{"formula": "Ca2CrF6", "sg": "Cmmm", "xc": "GGA-PBE", "highest magnetic moment on any atom [μ_B]": 1.50, "μ_0M_s [T]": 0.00, "energy change from FM to the most stable non-FM ordering [meV per magnetic atom]": -379}
{"formula": "Fe2Ni3Si", "sg": "R-3m, no. 166", "xc": "r²SCAN", "highest magnetic moment on any atom [μ_B]": 3.17, "μ_0M_s [T]": 1.26, "magnitude of the spin polarisation P at the Fermi energy [%]": 29, "energy change from FM to the most stable non-FM ordering [meV per magnetic atom]": 62}
{"formula": "Cr2TaO6", "sg": "P21, no. 4", "xc": "r2SCAN+U+rVV10", "highest magnetic moment on any atom [μ_B]": 2.15, "μ_0M_s [T]": 0.63, "energy change from FM to the most stable non-FM ordering [meV per magnetic atom]": 4}
{"formula": "Ac2NiTcO6", "sg": "P2/c, no. 13", "xc": "r2SCAN+U", "highest magnetic moment on any atom [μ_B]": 1.61, "μ_0M_s [T]": 0.00, "energy change from FM to the most stable non-FM ordering [meV per magnetic atom]": -113}
{"formula": "Cr4Ti4N7", "sg": "P4/mmm, no. 123", "xc": "r²SCAN", "highest magnetic moment on any atom [μ_B]": 2.46, "μ_0M_s [T]": 0.00, "magnitude of the spin polarisation P at the Fermi energy [%]": 0.0, "energy change from FM to the most stable non-FM ordering [meV per magnetic atom]": -74}
{"formula": "Ca4MnSe5", "sg": "R-3m", "xc": "r2SCAN+rVV10", "highest magnetic moment on any atom [μ_B]": 4.50, "μ_0M_s [T]": 0.00, "energy change from FM to the most stable non-FM ordering [meV per magnetic atom]": -2}
{"formula": "FeAlCl6", "sg": "R3", "xc": "r2SCAN+rVV10", "highest magnetic moment on any atom [μ_B]": 3.96, "μ_0M_s [T]": 0.00, "energy change from FM to the most stable non-FM ordering [meV per magnetic atom]": -7}
{"formula": "Sm2V2O3S2", "sg": "I4/mmm, no. 139", "xc": "r²SCAN", "remark": "4f moments left out", "highest magnetic moment on any atom [μ_B]": 1.85, "μ_0M_s [T]": 0.00, "energy change from FM to the most stable non-FM ordering [meV per magnetic atom]": -411.8}
{"formula": "Cu2(AsO4)Br", "sg": "P21/m, no. 11", "xc": "r2SCAN+rVV10", "highest magnetic moment on any atom [μ_B]": 0.66, "μ_0M_s [T]": 0.00, "energy change from FM to the most stable non-FM ordering [meV per magnetic atom]": -3}
{"formula": "Y7Fe16Co6", "sg": "Fm-3m, no. 225", "xc": "r²SCAN", "highest magnetic moment on any atom [μ_B]": 2.78, "μ_0M_s [T]": 1.18, "magnitude of the spin polarisation P at the Fermi energy [%]": 52, "energy change from FM to the most stable non-FM ordering [meV per magnetic atom]": 198.4}
{"formula": "Fe(OH)2F", "sg": "P1, no. 1", "xc": "r²SCAN", "highest magnetic moment on any atom [μ_B]": 3.89, "μ_0M_s [T]": 0.00, "energy change from FM to the most stable non-FM ordering [meV per magnetic atom]": -227}
{"formula": "BiCuF6", "sg": "P42/m, no. 84", "xc": "r²SCAN", "highest magnetic moment on any atom [μ_B]": 1.17, "μ_0M_s [T]": 0.00, "energy change from FM to the most stable non-FM ordering [meV per magnetic atom]": -54}
{"formula": "Sr2Ni2GeP", "sg": "Pnma", "xc": "r2SCAN+rVV10", "remark": "the magnetic order is undecided", "highest magnetic moment on any atom [μ_B]": 0.29, "μ_0M_s [T]": 0.08, "magnitude of the spin polarisation P at the Fermi energy [%]": 25}
{"formula": "V2ClF3", "sg": "R-3m, no. 166", "xc": "r²SCAN", "highest magnetic moment on any atom [μ_B]": 2.26, "μ_0M_s [T]": 0.00, "energy change from FM to the most stable non-FM ordering [meV per magnetic atom]": -40}
{"formula": "BaZnNpN3", "sg": "P21/m, no. 11", "xc": "r²SCAN", "highest magnetic moment on any atom [μ_B]": 1.86, "μ_0M_s [T]": 0.00, "energy change from FM to the most stable non-FM ordering [meV per magnetic atom]": -0.2}
{"formula": "Fe2CoRh", "sg": "Fm-3m", "xc": "r²SCAN", "highest magnetic moment on any atom [μ_B]": 3.28, "μ_0M_s [T]": 2.15, "magnitude of the spin polarisation P at the Fermi energy [%]": 58, "energy change from FM to the most stable non-FM ordering [meV per magnetic atom]": 252}
{"formula": "Sr2MnRuO6", "sg": "I4/m, no. 87", "xc": "r2SCAN+rVV10", "remark": "the magnetic order is undecided", "highest magnetic moment on any atom [μ_B]": 3.03, "μ_0M_s [T]": 0.00, "magnitude of the spin polarisation P at the Fermi energy [%]": 0.0, "energy change from FM to the most stable non-FM ordering [meV per magnetic atom]": -86}
{"formula": "LiFeO2 (lithium iron(III) oxide)", "sg": "P41212, no. 92", "xc": "r2SCAN+U", "highest magnetic moment on any atom [μ_B]": 3.71, "μ_0M_s [T]": 0.00, "energy change from FM to the most stable non-FM ordering [meV per magnetic atom]": -262, "observed": "LiFeO2 (tetragonal, I41/amd): ordered moment 4.5 μB (for Fe, 77 K)"}
{"formula": "K2HgPdF6", "sg": "R-3, no. 148", "xc": "r²SCAN", "highest magnetic moment on any atom [μ_B]": 1.35, "μ_0M_s [T]": 0.00, "energy change from FM to the most stable non-FM ordering [meV per magnetic atom]": -34.1}
{"formula": "NaMo2F7", "sg": "Fm-3m, no. 225", "xc": "r2SCAN+U", "highest magnetic moment on any atom [μ_B]": 1.73, "μ_0M_s [T]": 0.00, "energy change from FM to the most stable non-FM ordering [meV per magnetic atom]": -96}
{"formula": "VMn2Co3As3", "sg": "C2221, no. 20", "xc": "r²SCAN", "highest magnetic moment on any atom [μ_B]": 3.64, "μ_0M_s [T]": 0.65, "magnitude of the spin polarisation P at the Fermi energy [%]": 100, "energy change from FM to the most stable non-FM ordering [meV per magnetic atom]": 53}
{"formula": "Ni6SiSe4", "sg": "I4/mmm, no. 139", "xc": "r2SCAN+rVV10", "remark": "the magnetic order is undecided", "highest magnetic moment on any atom [μ_B]": 0.79, "μ_0M_s [T]": 0.00, "magnitude of the spin polarisation P at the Fermi energy [%]": 0.0, "energy change from FM to the most stable non-FM ordering [meV per magnetic atom]": -3}
{"formula": "Ca4GdO(BO3)3", "sg": "Cm", "xc": "r²SCAN", "highest magnetic moment on any atom [μ_B]": 6.84, "μ_0M_s [T]": 0.00, "energy change from FM to the most stable non-FM ordering [meV per magnetic atom]": -2}
{"formula": "Sc2Zr3Sb3", "sg": "P63/mcm", "xc": "r²SCAN", "highest magnetic moment on any atom [μ_B]": 0.33, "μ_0M_s [T]": 0.10, "magnitude of the spin polarisation P at the Fermi energy [%]": 28, "energy change from FM to the most stable non-FM ordering [meV per magnetic atom]": 1}